First-principles data

R-3m KBiS2(10-14) on P63/mmc WSe2(0001) was studied in r2SCAN+rVV10 with HSE06 band edges (remark: this method missed its lab check), where its conduction offset (film less substrate) equals 0.06 eV.
Pm-3m CsPbCl3(110) on Pm-3m RbHgF3(110) was studied in r2SCAN+rVV10 with HSE06 band edges (remark: this method missed its lab check), where its conduction offset (film less substrate) equals 0.40 eV.
Within r2SCAN+rVV10 with HSE06 band edges, a film of Pbca palladium disulfide (001) on Pm-3m cesium lead chloride (100) (remark: this method missed its lab check) is found to have a conduction offset (film less substrate) of -1.02 eV.
a film of F-43m beryllium sulfide (100) on Pnma bismuth trifluoride (010) was studied in r2SCAN+rVV10 with HSE06 band edges (remark: this method missed its lab check), where its conduction offset (film less substrate) equals 1.34 eV.
Pnnm Bi2O2S(021) on P3121 Te(10-10) was studied in r2SCAN+rVV10 with HSE06 band edges (remark: this method missed its lab check), where its conduction offset (film less substrate) equals -0.04 eV.
Within r2SCAN+rVV10 with HSE06 band edges, R-3m GeSb2Te4(0001) on Pnnm CaBr2(100) (remark: this method missed its lab check) is found to have a conduction offset (film less substrate) of -1.81 eV.
a film of Pnma neodymium orthoborate (101) on Fm-3m lead selenide (100) was studied in r2SCAN+rVV10 with HSE06 band edges (remark: 4f levels left out; this method missed its lab check), where its conduction offset (film less substrate) equals 3.19 eV.
Within r2SCAN+rVV10 with HSE06 band edges, a film of P4/nbm BaAl2Te4(100) on I4/mmm bismuth oxyselenide (112) is found to have a conduction offset (film less substrate) of 0.99 eV.
Within r2SCAN+rVV10 with HSE06 band edges, a film of P4/nmm bismuth oxyfluoride (001) on P6_3/m silicon nitride (10-10) (remark: this method missed its lab check) is found to have a conduction offset (film less substrate) of -3.02 eV.
a film of Pnma barium hydride (100) on Pm-3m potassium zinc fluoride (100) was studied in r2SCAN+rVV10 with HSE06 band edges (remark: this method missed its lab check), where its conduction offset (film less substrate) equals -0.31 eV.
Within r2SCAN+rVV10 with HSE06 band edges, a film of Fm-3m lead sulfide (110) on Pmc2_1 AlInN2(100) [wurtzite (11-20)] (remark: this method missed its lab check) is found to have a conduction offset (film less substrate) of -0.75 eV.
Pnma LaYO3(100) on P4/nmm BiOI(001) was studied in r2SCAN+rVV10 with HSE06 band edges (remark: this method missed its lab check), where its conduction offset (film less substrate) equals 4.83 eV.
a film of P-62m CaAgAs(10-10) on P4_32_12 silica(100) was studied in r2SCAN+rVV10 with HSE06 band edges, where its conduction offset (film less substrate) equals -2.91 eV.
a film of P4/nmm bismuth oxychloride (001) on Fd-3m lanthanum stannate (100) was studied in r2SCAN+rVV10 with HSE06 band edges (remark: this method missed its lab check), where its conduction offset (film less substrate) equals -1.88 eV.
Within r2SCAN+rVV10 with HSE06 band edges, R-3m GeSb2Te4(0001) on Fdd2 Ag2O3(110) (remark: this method missed its lab check) is found to have a conduction offset (film less substrate) of 0.02 eV.
Within r2SCAN+rVV10 with HSE06 band edges, Fm-3m Ar(100) on Pm-3m CsPbCl3(100) (remark: this method missed its lab check) is found to have a conduction offset (film less substrate) of 3.08 eV.
R-3 Ba2BiSbO6(10-11) on Imma MgB7(001) was studied in r2SCAN+rVV10 with HSE06 band edges (remark: this method missed its lab check), where its conduction offset (film less substrate) equals -0.65 eV.
a film of I4/mmm Sr3Ti2O7(001) on C2/c Bi2Se3O10(100) was studied in r2SCAN+rVV10 with HSE06 band edges (remark: this method missed its lab check), where its conduction offset (film less substrate) equals 0.20 eV.
Within r2SCAN+rVV10 with HSE06 band edges, a film of R-3 nickel titanate (0001) on R-3m GST124(0001) (remark: this method missed its lab check) is found to have a conduction offset (film less substrate) of 2.69 eV.
Within r2SCAN+rVV10 with HSE06 band edges, a film of Fm-3m strontium oxide (100) on Fm-3m lead selenide (110) (remark: this method missed its lab check) is found to have a conduction offset (film less substrate) of 3.07 eV.
Within r2SCAN+rVV10 with HSE06 band edges, a film of Pm-3m cesium lead chloride (110) on Pnma sodium pentasulfide (110) (remark: this method missed its lab check) is found to have a conduction offset (film less substrate) of -1.08 eV.
a film of Ia-3 yttrium oxide (110) on I23 bismuth silicon oxide (110) was studied in r2SCAN+rVV10 with HSE06 band edges, where its conduction offset (film less substrate) equals 1.68 eV.
Within r2SCAN+rVV10 with HSE06 band edges, a film of I-43d Sc4C3(100) on P4/nmm bismuth oxyfluoride (001) (remark: this method missed its lab check) is found to have a conduction offset (film less substrate) of -0.70 eV.
Within r2SCAN+rVV10 with HSE06 band edges, a film of I-43d bismuth germanate (100) on Fm-3m rubidium hexachlorotellurate (100) (remark: this method missed its lab check) is found to have a conduction offset (film less substrate) of 0.08 eV.